With HSE06 hybrid DFT, we obtain for ZnCaN in P42/mmc a lowest zone-center optical phonon frequency (negative if imaginary) of 83.36 cm^-1.
With PET-OMAD-S (machine-learned potential), we obtain for Cu2Y2Zn2As3P in Cm (+2% (001) biaxial strain) a lowest zone-center optical phonon frequency (negative if imaginary) of 61.70 cm^-1.
Calculations on TaO in R-3m (under 8 GPa) with HSE06 hybrid DFT yield a lowest zone-center optical phonon frequency (negative if imaginary) of 228.4 cm^-1.
Calculations on Ga4PAsSb2 in Pmm2 with DFT-LDA yield a lowest zone-center optical phonon frequency (negative if imaginary) of 54.91 cm^-1.
Calculations on CdLiBO3 in P-1 with DFT (PBEsol) yield a lowest zone-center optical phonon frequency (negative if imaginary) of 69.08 cm^-1, a direction-averaged optical dielectric constant of 3.372 and a n_avg (long-wavelength limit, mean over directions) of 1.836.
Calculations on Na3LuF6 in R3 with PET-MAD-S 1.6+D3(BJ) (machine-learned potential) yield a lowest zone-center optical phonon frequency (negative if imaginary) of 138.1 cm^-1.
With DFT-LDA, we obtain for GeBi2Te4 in R-3m (-3.6% uniaxial strain along [1-100]) a lowest zone-center optical phonon frequency (negative if imaginary) of 34.32 cm^-1.
With MACE-MPA-0 (machine-learned potential), we obtain for PdPtGeSi in Pmn21 a lowest zone-center optical phonon frequency (negative if imaginary) of 52.86 cm^-1.
Calculations on SnS2 in R-3m (+0.8% (0001) biaxial strain) with HSE06+D3(BJ) yield a lowest zone-center optical phonon frequency (negative if imaginary) of 28.28 cm^-1.
With DFT (PBEsol), we obtain for In2PAs in R-3m a lowest zone-center optical phonon frequency (negative if imaginary) of 29.55 cm^-1, a mean phonon thermal conductivity κph at a temperature of 300 K of 13.27 W/(m·K) and a κl,avg (300 K, no isotope scattering) of 13.29 W/(m·K).
With DFT-LDA, we obtain for InB3N4 in P-43m a lowest zone-center optical phonon frequency (negative if imaginary) of 278.3 cm^-1.
Calculations on BiFeV in P63/mmc with PET-OMat-S (machine-learned potential) yield a lowest zone-center optical phonon frequency (negative if imaginary) of -41.15 cm^-1.
Calculations on PbCdTeO6 in P312 with BEEF-vdW yield a lowest zone-center optical phonon frequency (negative if imaginary) of 70.03 cm^-1.
With r2SCAN meta-GGA, we obtain for OsNb11 in Immm (under 12 GPa) a lowest zone-center optical phonon frequency (negative if imaginary) of 121.8 cm^-1.
With DFT (PBEsol), we obtain for Ba4As2HBr in R-3m (+1.5% biaxial strain in the (0001) plane) a lowest zone-center optical phonon frequency (negative if imaginary) of 38.86 cm^-1.
With HSE06+D3(BJ), we obtain for Al2Ge4O11 in P-1 a lowest zone-center optical phonon frequency (negative if imaginary) of 66.18 cm^-1.
Calculations on Ga2In2BAs5 in I-4m2 with r2SCAN meta-GGA yield a lowest zone-center optical phonon frequency (negative if imaginary) of 46.32 cm^-1.
With DFT (PBEsol), we obtain for B3GaSb4 in P3m1 a lowest zone-center optical phonon frequency (negative if imaginary) of 43.34 cm^-1.
With HSE03, we obtain for C54 TiGe2 (-1% (001) biaxial strain) a lowest zone-center optical phonon frequency (negative if imaginary) of 99.17 cm^-1.
With DFT (PBEsol), we obtain for NbS in P-6m2 (+1% (10-10) biaxial strain) a lowest zone-center optical phonon frequency (negative if imaginary) of 353.4 cm^-1.
Calculations on InLuY2Mg2 in P-3m1 (-0.75% (0001) biaxial strain) with r2SCAN meta-GGA yield a lowest zone-center optical phonon frequency (negative if imaginary) of 77.47 cm^-1.
With DFT (PBEsol), we obtain for 27R-SiC (+2% strain along [0001], no Poisson relaxation) a lowest zone-center optical phonon frequency (negative if imaginary) of 97.43 cm^-1, a direction-averaged optical dielectric constant of 7.259, a n_avg (long-wavelength limit, mean over directions) of 2.694 and a birefringence (ne − no) of 0.083. When unstrained SiC (3C, F-43m) is measured, the electronic permittivity is 6.38 (infrared transmission). When unstrained SiC (phase not stated) is measured, the size of the birefringence is 0.043 (visible). When unstrained SiC (wurtzite, P63mc) is measured, the refractive index is 2.654.
With AM05, we obtain for Ta2Pt in I4/mmm a lowest zone-center optical phonon frequency (negative if imaginary) of 103.7 cm^-1.
Calculations on ZnHg2Cd2S5 in R3m (-1.5% (0001) biaxial strain) with DFT (PBEsol) yield a lowest zone-center optical phonon frequency (negative if imaginary) of 20.72 cm^-1.